First-principles data

1. AcMnAsO6 (space group P312): r2SCAN+U As 4s electron count per atom (filled states) 0.7, mean energy of the filled arsenic 4s states measured from the valence band edge -8.62 eV, As 4p electron count per atom (filled states) 1.1, mean energy of the filled arsenic 4p states measured from the valence band edge -5.04 eV, O 2p electron count per atom (filled states) 4.9, mean energy of the filled oxygen 2p states measured from the valence band edge -2.30 eV
2. Hf6MnBi2 (space group P-62m): DFT-r2SCAN Hf 5d electron count per atom (filled states) 3.1, mean energy of the filled hafnium 5d states measured from the Fermi level -1.93 eV, Mn 3d electron count per atom (filled states) 5.7, mean energy of the filled manganese 3d states measured from the Fermi level -2.52 eV, Bi 6s electron count per atom (filled states) 1.5, mean energy of the filled bismuth 6s states measured from the Fermi level -12.13 eV
3. Tl2Zn(SO4)2·6H2O (space group P21/c): DFT-r2SCAN H 1s electron count per atom (filled states) 0.4, mean energy of the filled hydrogen 1s states measured from the valence band edge -7.09 eV, S 3p electron count per atom (filled states) 1.2, mean energy of the filled sulfur 3p states measured from the valence band edge -5.86 eV, O 2p electron count per atom (filled states) 5.0, mean energy of the filled oxygen 2p states measured from the valence band edge -3.25 eV
4. Mn2TiF8 (space group C2/m): r2SCAN+U Mn 3d electron count per atom (filled states) 5.1, mean energy of the filled manganese 3d states measured from the valence band edge -1.56 eV, Ti 3d electron count per atom (filled states) 1.7, mean energy of the filled titanium 3d states measured from the valence band edge -5.56 eV, F 2p electron count per atom (filled states) 5.6, mean energy of the filled fluorine 2p states measured from the valence band edge -4.17 eV
5. V3PtN (space group Pmmm): DFT-r2SCAN V 3d electron count per atom (filled states) 3.8, mean energy of the filled vanadium 3d states measured from the Fermi level -2.15 eV, Pt 5d electron count per atom (filled states) 8.8, mean energy of the filled platinum 5d states measured from the Fermi level -4.18 eV, N 2p electron count per atom (filled states) 4.1, mean energy of the filled nitrogen 2p states measured from the Fermi level -6.16 eV
6. Hf3Cu8 (space group Pnma): DFT-r2SCAN Hf 5d electron count per atom (filled states) 3.3, mean energy of the filled hafnium 5d states measured from the Fermi level -2.49 eV, Cu 3d electron count per atom (filled states) 9.7, mean energy of the filled copper 3d states measured from the Fermi level -3.47 eV
7. Gd3IrGa2AlGe2 (space group Amm2): DFT-r2SCAN Ga 4s electron count per atom (filled states) 1.1, mean energy of the filled gallium 4s states measured from the Fermi level -7.09 eV, Ga 4p electron count per atom (filled states) 2.1, mean energy of the filled gallium 4p states measured from the Fermi level -3.62 eV, Al 3p electron count per atom (filled states) 2.0, mean energy of the filled aluminum 3p states measured from the Fermi level -3.82 eV
8. Cs2NaC6N9 (space group P63/m): DFT-r2SCAN Cs 5p electron count per atom (filled states) 6.0, mean energy of the filled cesium 5p states measured from the valence band edge -6.64 eV, C 2p electron count per atom (filled states) 2.2, mean energy of the filled carbon 2p states measured from the valence band edge -4.44 eV, N 2p electron count per atom (filled states) 3.8, mean energy of the filled nitrogen 2p states measured from the valence band edge -3.03 eV
9. Pt4Cu3Si (space group I4/mmm): DFT-r2SCAN Pt 5d electron count per atom (filled states) 9.1, mean energy of the filled platinum 5d states measured from the Fermi level -3.65 eV, Cu 3d electron count per atom (filled states) 9.7, mean energy of the filled copper 3d states measured from the Fermi level -2.51 eV, Si 3p electron count per atom (filled states) 2.8, mean energy of the filled silicon 3p states measured from the Fermi level -5.68 eV
10. Na2Ca2F7 (space group P-4m2): DFT-r2SCAN F 2p electron count per atom (filled states) 5.7, mean energy of the filled fluorine 2p states measured from the valence band edge -1.34 eV
11. Ag3AlF6 (space group C2/m): DFT-r2SCAN Ag 4d electron count per atom (filled states) 9.9, mean energy of the filled silver 4d states measured from the valence band edge -0.94 eV, Al 3p electron count per atom (filled states) 0.5, mean energy of the filled aluminum 3p states measured from the valence band edge -5.04 eV, F 2p electron count per atom (filled states) 5.7, mean energy of the filled fluorine 2p states measured from the valence band edge -3.92 eV
12. TiNb2C2 (space group C2/c): DFT-r2SCAN Ti 3d electron count per atom (filled states) 2.8, mean energy of the filled titanium 3d states measured from the Fermi level -2.63 eV, Nb 4d electron count per atom (filled states) 4.0, mean energy of the filled niobium 4d states measured from the Fermi level -3.11 eV, C 2p electron count per atom (filled states) 3.3, mean energy of the filled carbon 2p states measured from the Fermi level -4.04 eV
13. MgB12 (space group Fm-3m): DFT-r2SCAN B 2p electron count per atom (filled states) 2.4, mean energy of the filled boron 2p states measured from the valence band edge -4.62 eV
14. Sr13Al6Ge8O (space group C2/m): DFT-r2SCAN O 2p electron count per atom (filled states) 5.4, mean energy of the filled oxygen 2p states measured from the Fermi level -3.75 eV
15. Pr2Hf2O5S2 (space group I4/mmm): DFT-r2SCAN S 3p electron count per atom (filled states) 4.7, mean energy of the filled sulfur 3p states measured from the valence band edge -1.46 eV
16. HfOSCl6 (space group P21/c): r2SCAN+rVV10 Cl 3p electron count per atom (filled states) 5.3, mean energy of the filled chlorine 3p states measured from the valence band edge -1.56 eV
17. Mn4O7F (space group Cc): r2SCAN+U Mn 3d electron count per atom (filled states) 4.8, mean energy of the filled manganese 3d states measured from the valence band edge -4.50 eV, O 2p electron count per atom (filled states) 4.9, mean energy of the filled oxygen 2p states measured from the valence band edge -3.69 eV, F 2p electron count per atom (filled states) 5.6, mean energy of the filled fluorine 2p states measured from the valence band edge -5.90 eV
18. Y4PtIn (space group F-43m): DFT-r2SCAN Y 4d electron count per atom (filled states) 2.0, mean energy of the filled yttrium 4d states measured from the Fermi level -1.64 eV, Pt 5d electron count per atom (filled states) 8.9, mean energy of the filled platinum 5d states measured from the Fermi level -3.81 eV, In 5s electron count per atom (filled states) 1.1, mean energy of the filled indium 5s states measured from the Fermi level -5.77 eV
19. Fr4CdBi2 (space group R-3m): r2SCAN+rVV10 Cd 4d electron count per atom (filled states) 10, mean energy of the filled cadmium 4d states measured from the valence band edge -8.74 eV, Bi 6s electron count per atom (filled states) 1.9, mean energy of the filled bismuth 6s states measured from the valence band edge -9.69 eV, Bi 6p electron count per atom (filled states) 4.5, mean energy of the filled bismuth 6p states measured from the valence band edge -0.73 eV
20. Sc8SiSe4S3 (space group R-3m): DFT-r2SCAN Sc 3d electron count per atom (filled states) 1.9, mean energy of the filled scandium 3d states measured from the Fermi level -3.28 eV, Si 3p electron count per atom (filled states) 3.4, mean energy of the filled silicon 3p states measured from the Fermi level -2.46 eV, Se 4p electron count per atom (filled states) 4.8, mean energy of the filled selenium 4p states measured from the Fermi level -4.83 eV
21. YPdAgSi2 (space group I-4m2): DFT-r2SCAN Y 4d electron count per atom (filled states) 2.1, mean energy of the filled yttrium 4d states measured from the Fermi level -2.62 eV, Pd 4d electron count per atom (filled states) 9.3, mean energy of the filled palladium 4d states measured from the Fermi level -3.63 eV, Ag 4d electron count per atom (filled states) 9.7, mean energy of the filled silver 4d states measured from the Fermi level -5.85 eV
22. SrPa2S6 (space group P-31m): r2SCAN+rVV10 Pa 6d electron count per atom (filled states) 2.7, Pa 5f electron count per atom (filled states) 1.6, mean energy of the filled protactinium 5f states measured from the valence band edge -0.91 eV, S 3p electron count per atom (filled states) 4.5, mean energy of the filled sulfur 3p states measured from the valence band edge -1.42 eV
23. Sc4BiP3 (space group P63/mmc): DFT-r2SCAN Sc 3d electron count per atom (filled states) 1.8, Bi 6s electron count per atom (filled states) 1.7, mean energy of the filled bismuth 6s states measured from the Fermi level -10.91 eV, Bi 6p electron count per atom (filled states) 3.8, mean energy of the filled bismuth 6p states measured from the Fermi level -2.45 eV, P 3p electron count per atom (filled states) 4.1
24. Ni2O(BO3) (space group Pnma): r2SCAN+U Ni 3d electron count per atom (filled states) 8.1, mean energy of the filled nickel 3d states measured from the valence band edge -3.00 eV, B 2p electron count per atom (filled states) 1.0, mean energy of the filled boron 2p states measured from the valence band edge -5.43 eV, O 2p electron count per atom (filled states) 5.0, mean energy of the filled oxygen 2p states measured from the valence band edge -3.80 eV
25. LaMo2F11 (space group Ibam): r2SCAN+U F 2p electron count per atom (filled states) 5.5, mean energy of the filled fluorine 2p states measured from the valence band edge -3.91 eV
26. Ca4PtZn (space group C2/c): DFT-r2SCAN Pt 5d electron count per atom (filled states) 9.5, mean energy of the filled platinum 5d states measured from the Fermi level -3.22 eV, Zn 3d electron count per atom (filled states) 10, mean energy of the filled zinc 3d states measured from the Fermi level -7.28 eV
27. HfNi6Al6 (space group Immm): DFT-r2SCAN Hf 5d electron count per atom (filled states) 3.3, mean energy of the filled hafnium 5d states measured from the Fermi level -2.69 eV, Ni 3d electron count per atom (filled states) 8.9, mean energy of the filled nickel 3d states measured from the Fermi level -2.30 eV, Al 3p electron count per atom (filled states) 2.4, mean energy of the filled aluminum 3p states measured from the Fermi level -3.99 eV
28. Ba6PtAu2O (space group P21/c): DFT-r2SCAN O 2p electron count per atom (filled states) 5.4, mean energy of the filled oxygen 2p states measured from the Fermi level -3.59 eV
29. Ni2SnAs (space group Pmmn): DFT-r2SCAN Ni 3d electron count per atom (filled states) 8.9, mean energy of the filled nickel 3d states measured from the Fermi level -2.29 eV, Sn 5s electron count per atom (filled states) 1.5, mean energy of the filled tin 5s states measured from the Fermi level -7.74 eV, Sn 5p electron count per atom (filled states) 2.7, mean energy of the filled tin 5p states measured from the Fermi level -3.73 eV
30. Sc4GaBiN (space group Cmcm): DFT-r2SCAN Bi 6s electron count per atom (filled states) 1.6, mean energy of the filled bismuth 6s states measured from the Fermi level -11.94 eV, Bi 6p electron count per atom (filled states) 3.9, mean energy of the filled bismuth 6p states measured from the Fermi level -3.42 eV, N 2p electron count per atom (filled states) 4.2, mean energy of the filled nitrogen 2p states measured from the Fermi level -4.65 eV
31. Sr3In3Al2 (space group C2/m): DFT-r2SCAN In 5s electron count per atom (filled states) 1.4, mean energy of the filled indium 5s states measured from the Fermi level -5.16 eV, In 5p electron count per atom (filled states) 2.5, mean energy of the filled indium 5p states measured from the Fermi level -1.84 eV, Al 3p electron count per atom (filled states) 2.4, mean energy of the filled aluminum 3p states measured from the Fermi level -2.59 eV
32. BiCr2GeO8 (space group Cmmm): r2SCAN+U Bi 6s electron count per atom (filled states) 1.0, mean energy of the filled bismuth 6s states measured from the Fermi level -10.07 eV, Bi 6p electron count per atom (filled states) 1.1, mean energy of the filled bismuth 6p states measured from the Fermi level -5.34 eV, Cr 3d electron count per atom (filled states) 4.0, mean energy of the filled chromium 3d states measured from the Fermi level -2.80 eV